| Formula | Case | Functional | Remark | Intrinsic coercive field from the path's steepest slope (forward) [MV/cm] | Intrinsic coercive field from the path's steepest slope (backward) [MV/cm] |
|---|---|---|---|---|---|
| Ce-substituted Pca2₁ ZrO2, 6.25% of cation sites | uniform switching through the tetragonal structure, (111) film, ε_biax = +1%, one quasirandom Zr30Ce2O64 cell | r2SCAN+rVV10 | this method missed its lab check; real films switch at far lower fields | 8.1 | 7.9 |
| wurtzite GaN co-doped with Ca (16.7% of cation sites) and Hf (16.7% of cation sites) | film orientation (0001), biaxial strain 0%, one Ga32Ca8Hf8N48 SQS, switching path: uniform, via layered hexagonal | r²SCAN | the same calculation in r2SCAN+rVV10 missed its lab check; real films switch at far lower fields | 27.6 | 28.2 |
| N,Cl-codoped polar orthorhombic ZrO2 (Pca2_1) with N on 1.56% and Cl on 1.56% of the anion sites | stress-free Zr32O62NCl supercell, uniform polarization switching through the Pbcm phase, oxygen passing through the cation planes | r2SCAN+rVV10 | this method missed its lab check; real films switch at far lower fields | 12.8 | 12.6 |
| Ce-substituted Pca2₁ Hf0.5Zr0.5O2, 6.25% of cation sites | film orientation (001), biaxial strain +3%, one Hf15Zr15Ce2O64 SQS, switching path: uniform, via Pbcm, oxygen through the cation planes | LDA | the same calculation in r2SCAN+rVV10 missed its lab check; real films switch at far lower fields | 13.9 | 13.9 |
| polar orthorhombic (Pca21) ZrO2 with Sc on 12.5% of the cation sites and compensating vacancies on 3.12% of the O sites | uniform switching through the tetragonal structure, (001) film, ε_biax = -2%, one quasirandom Zr28Sc4O62 cell | r²SCAN | the same calculation in r2SCAN+rVV10 missed its lab check; the polar phase is strongly distorted; real films switch at far lower fields | 6.8 | 5.6 |
| wurtzite GaN co-doped with Mg (25% of cation sites) and Ge (25% of cation sites) | 0 GPa, one Ga24Mg12Ge12N48 quasirandom supercell, spatially uniform +P to −P switching through P6_3/mmc | LDA | the same calculation in r2SCAN+rVV10 missed its lab check; real films switch at far lower fields | 37.7 | 36.1 |
| polar orthorhombic (Pca21) ZrO2 with La on 6.25% of the cation sites and F on 3.12% of the anion sites | stress-free, one quasi-random Zr30La2O62F2 cell, uniform polarization reversal with the polar and spacer layers swapping roles | LDA | the same calculation in r2SCAN+rVV10 missed its lab check; real films switch at far lower fields | 7.9 | 4.5 |
| wurtzite ZnS with Mg on 4.17% of the cation sites | stress-free, one quasi-random Zn46Mg2S48 cell, uniform polarization reversal through the layered hexagonal structure | r2SCAN+rVV10 | this method missed its lab check; real films switch at far lower fields | 33.7 | 33.7 |
| polar orthorhombic (Pca21) HfO2 with Gd on 6.25% of the cation sites and compensating vacancies on 1.56% of the O sites | (111) film at +2% biaxial strain, one quasi-random Hf30Gd2O63 cell, uniform polarization reversal through the tetragonal structure | r²SCAN | the same calculation in r2SCAN+rVV10 missed its lab check; the tetragonal structure is no minimum here, so the path may pass by others; real films switch at far lower fields | 12.9 | 9.0 |
| polar orthorhombic (Pca21) Hf0.5Zr0.5O2 with Ba on 3.12% of the cation sites and compensating vacancies on 1.56% of the O sites | film orientation (001), biaxial strain -1%, one Zr16Hf15BaO63 SQS, switching path: uniform, via Pbcm, oxygen through the cation planes | LDA | the same calculation in r2SCAN+rVV10 missed its lab check; real films switch at far lower fields | 19.0 | 21.3 |
| polar orthorhombic (Pca21) ZrO2 with Lu on 6.25% of the cation sites and compensating vacancies on 1.56% of the O sites | (001)-oriented film at -2% epitaxial strain, biaxial, one Zr30Lu2O63 special quasirandom structure, uniform switching in which polar layers become spacers and vice versa | r²SCAN | the same calculation in r2SCAN+rVV10 missed its lab check; real films switch at far lower fields | 7.6 | 6.2 |
| polar orthorhombic (Pca21) Hf0.25Zr0.75O2 with Sc on 12.5% of the cation sites and compensating vacancies on 3.12% of the O sites | fully relaxed, one Zr21Hf7Sc4O62 SQS, uniform shift-across (SA) switching path through Pbcm, O passing through the cation planes | r²SCAN | the same calculation in r2SCAN+rVV10 missed its lab check; real films switch at far lower fields | 18.3 | 19.9 |
| Hf0.5Zr0.5O2 (polar orthorhombic, Pca2_1) with Mg on 3.12% of cation sites and O-site vacancies of which 1.56% of O sites are compensating and 1.56% uncompensated | σ = 0, one Zr16Hf15MgO62 SQS supercell, coherent polarization reversal with polar/spacer layer exchange | r2SCAN+rVV10 | this method missed its lab check; real films switch at far lower fields | 10.7 | 9.0 |
| wurtzite AlN co-doped with Zn (8.33% of cation sites) and Ti (8.33% of cation sites) | film orientation (0001), biaxial strain +3%, one Al40Zn4Ti4N48 SQS, switching path: uniform, via layered hexagonal | LDA | the same calculation in r2SCAN+rVV10 missed its lab check; real films switch at far lower fields | 15.2 | 14.7 |
| polar orthorhombic (Pca21) HfO2 with In on 6.25% of the cation sites and compensating vacancies on 1.56% of the O sites | film orientation (111), biaxial strain 0%, one Hf30In2O63 SQS, switching path: uniform, via Pbcm, oxygen through the cation planes | GGA-PBEsol | the same calculation in r2SCAN+rVV10 missed its lab check; real films switch at far lower fields | 20.1 | 19.0 |
| ferroelectric orthorhombic HfO2 (space group Pca21) with 3.12% of the anion sites occupied by S | stress: 0, cell: Hf32O62S2, polarization switching: homogeneous, path: via tetragonal | r²SCAN | the same calculation in r2SCAN+rVV10 missed its lab check; the tetragonal structure is distorted; real films switch at far lower fields | 17.2 | 19.4 |
| polar orthorhombic ZrO2 (space group Pca2_1) with 3.12% of the cations replaced by Ge and 3.12% by Sn | fully relaxed, one Zr30GeSnO64 SQS, uniform shift-across (SA) switching path through Pbcm, O passing through the cation planes | GGA-PBEsol | the same calculation in r2SCAN+rVV10 missed its lab check; real films switch at far lower fields | 14.7 | 14.5 |
| polar orthorhombic (Pca21) ZrO2 with Ga on 6.25% of the cation sites and compensating vacancies on 1.56% of the O sites | (001)-oriented film at -3% epitaxial strain, biaxial, one Zr30Ga2O63 special quasirandom structure, uniform switching in which polar layers become spacers and vice versa | GGA-PBEsol | the same calculation in r2SCAN+rVV10 missed its lab check; real films switch at far lower fields | 9.9 | 6.0 |
| wurtzite AlN co-doped with Mg (16.7% of cation sites) and Hf (16.7% of cation sites) | film orientation (0001), biaxial strain +3%, one Al32Mg8Hf8N48 SQS, switching path: uniform, via layered hexagonal | r²SCAN | the same calculation in r2SCAN+rVV10 missed its lab check; real films switch at far lower fields | 11.9 | 11.2 |
| wurtzite GaN with In on 8.33% of the cation sites | (0001) film at +3% biaxial strain, one quasi-random Ga44In4N48 cell, uniform polarization reversal through the layered hexagonal structure | r²SCAN | the same calculation in r2SCAN+rVV10 missed its lab check; real films switch at far lower fields | 34.4 | 34.3 |
| polar orthorhombic HfO2 (space group Pca2_1) with 6.25% of the cations replaced by Al and 3.12% by Mo | σ = 0, one Hf29Al2MoO64 SQS supercell, coherent polarization reversal with polar/spacer layer exchange | r²SCAN | the same calculation in r2SCAN+rVV10 missed its lab check; real films switch at far lower fields | 11.2 | 14.2 |
| Sn-substituted Pca2₁ HfO2, 6.25% of cation sites | (111)-oriented film at +2% epitaxial strain, biaxial, one Hf30Sn2O64 special quasirandom structure, uniform switching in which polar layers become spacers and vice versa | r²SCAN | the same calculation in r2SCAN+rVV10 missed its lab check; real films switch at far lower fields | 7.8 | 7.8 |
| polar orthorhombic ZrO2 (space group Pca2₁) | (101) film, biaxial strain ε = +1%, uniform switching, spacer layer becoming polar and polar layer becoming spacer | r²SCAN | the same calculation in r2SCAN+rVV10 missed its lab check; another path to the same state is lower; real films switch at far lower fields | 12.9 | 12.9 |
| wurtzite AlN:O with 6.25% anion-site substitution and 2.08% of cation sites vacant for charge compensation | (0001) film at -1% biaxial strain, Al47N45O3 cell, uniform polarization reversal through the layered hexagonal structure | r²SCAN | the same calculation in r2SCAN+rVV10 missed its lab check; real films switch at far lower fields | 42.8 | 42.8 |